First-principles data

formula & space group & functional & calculated smallest direct gap [eV] \\
\hline
W3Te5O & Cm & hybrid DFT (HSE06) & 1.371 \\